{"compound": "Mg₆ZnGa", "space_group": "Pm3̄", "method": "PET-OMAD-S (machine-learned potential)", "bulk elastic modulus [GPa]": 40}